First-principles data

With MACE-MPA-0 (machine-learned potential), we obtain for cubic NbRuFeIn (F-43m) an atomic volume of 16 Å^3/atom.